DFT results

Compound, Space group, Case, Functional, Remark, Result
clean ruthenium (0001) surface, -, "reaction [C5H5N]* + Ru(tmm)(CO)3 → [C5H5N]Ru(tmm)(CO)2* + CO (Ru(tmm)(CO)3 = tricarbonyl(trimethylenemethane)ruthenium) at a full inhibitor layer of pyridine (bound by pyridine → pyridine*; 2.5 per nm²), 1.57 nm² supercell", r2SCAN+rVV10, an unconfirmed saddle, Bader partial charge on the reacting N atom in the transition-state structure -1.10 e; Bader partial charge on the reacting Ru atom in the transition-state structure 0.85 e; Bader partial charge on the reacting C atom in the transition-state structure 1.09 e
the gas-phase protolysis RuCp2 + N2H4 → Ru(NH2NH)Cp + CpH, -, -, PW6B95-D3(BJ)//ωB97X-D3(BJ), the same calculation in ωB97M-V missed its lab check on transition metals' reaction enthalpies, enthalpy of reaction at 298 K 235.0 kJ/mol
CoSi2, "Fm-3m, #225", "free-standing (111) nanofilm (thickness 0.61 nm), 6-atomic-layer slab, Si-terminated on both sides, unrelaxed spacing of 0.77 Å to the subsurface Co layer, ordered N adlayer of 8.2 atoms/nm² on the top surface", RPBE on rescaled r2SCAN geometries, not checked against measurements, "E_ads per N atom (vs. ½ N2, negative = exothermic, ZPE excluded) 1.58 eV"
N on O's site in amorphous InGaZnO4 of low density (5.53 g/cm³), -, "at an O site originally bonded to Ga at 1.87 Å, In at 2.11 Å, In at 2.24 Å, In at 2.42 Å", HSE06, "a learned potential made the glass; not checked against measurements, and a related check on crystals missed; the RPA puts such levels lower in energy; one site in one model; includes a lasting rearrangement of the glass", (+1/−1) charge transition level below the CBM 0.61 eV
silicon-rich amorphous SiN:H containing 13 at.% hydrogen (modeled as Si52N56H16), -, "reaction Si-Si + H2O → Si-OH + H-Si of one molecule with one Si-Si bond, for cleavage of one 2.26 Å bond chosen for its low TS energy, with attack on Si bound to 3 N and 1 Si, the leaving-group Si joined to 3 N and 1 Si at 96°, 109° and 122° to the cleaved bond", r2SCAN on r2SCAN+rVV10 geometries, the same calculation in r2SCAN+rVV10 missed its lab check on reaction energies; the glass is a bond-switching model, "energy of reaction from the separated gas molecule and glass, negative when energetically favored -1.11 eV"
rutile TiO2 supercell (16 formula units) containing 1 oxygen vacancy and 2 Al substituting for Ti, -, "lowest arrangement found, (110) film strained 50% of the way to the lattice of IrO2, space group Cm", r2SCAN+rVV10, not checked against measurements; the rutile cell can't hold a distortion that may lower it; for one orientation of the dopants, O-projected weight of the valence band edge 0.99; titanium character of the conduction-band-edge states 0.94; oxygen character of the conduction-band-edge states 0.05
"bare Ge(100), with buckled dimers (p(2×2))", -, "C atom (in C2H6N; bonded to 3 H and N; one of 2 alike) of the adsorbed product of the step SiMe3(NMe2) → SiMe3* + NMe2*, coverage 0.78 per nm²", PBEsol ΔSCF on r2SCAN+rVV10 geometries, not checked against measurements; the product may have lower forms, C 1s core-level shift relative to C bonded to 3 H and one N in gas-phase SiMe3(NMe2) -1.38 eV
the reaction TiBr4* → TiBr3* + Br* on Si-terminated TiSi(210) (axes b < c < a), -, -, harmonic transition-state theory on RPBE//rev-vdW-DF2, -, "log10 of the forward rate constant in s⁻¹ at 200 °C 12.5; log10 of the forward rate constant in s⁻¹ at 300 °C 12.5; log10 of the forward rate constant in s⁻¹ at 400 °C 12.5; log10(k_rev/s⁻¹) at 300 °C, per site at unit coverages 7.3; log10 of the reaction probability per incident gas molecule at 300 °C -0.1"
"Si2H6 adsorbed on the N(CH3)2-precovered, Si-terminated C54-TiSi2(111) surface (3.7 N(CH3)2/nm²)", -, surface cell area 1.36 nm², RPBE//rev-vdW-DF2, the same calculation in rev-vdW-DF2 missed its lab check on clean surfaces; an adsorbed state may be short-lived; it may split as it lands, E_ad (negative = bound) 0.19 eV
the gas-phase ion-pair formation e⁻ + MoOCl(OEt) → MoOCl⁻ + OEt⁺ (rearranged) + e⁻, -, -, B2GP-PLYP-D3(BJ)//ωB97X-D3(BJ), not checked against measurements; a ground state's spin is unsure, minimum energy thermochemically required for the reaction at 0 K 9.08 eV
aqueous reaction H3PO4 + [Si(OH)3(OAl(OH)3)]⁻ → Si(OH)3(OP(O)(OH)2) + [Al(OH)4]⁻, -, "in pure water, 1 M undissociated molecules, continuum solvation only", DLPNO-CCSD(T)/CBS//B3LYP-D4 plus ωB97M-V/SMD solvation, checked against only a few measurements, free energy of reaction ΔG_r (T = 25 °C) 30.7 kJ/mol
a Ge dangling bond (backed by two Si and one Ge) near the interface of SiO2 on relaxed Si0.5Ge0.5(001), -, "0.5 Å into the Si0.5Ge0.5 from interface 2, total charge 0, reaction: Ge• + H2 → Ge-H + H", LC-ωPBE + transition-state theory with a kT/h prefactor, "one path at one site in one model; the released atom ends up bonded, not free; the same calculation in HSE06 missed its lab check", "log10 k_f (k_f in s⁻¹, ZPE-corrected) at 125 °C -3.3; log10 k_f (k_f in s⁻¹, ZPE-corrected) at 400 °C 3.6"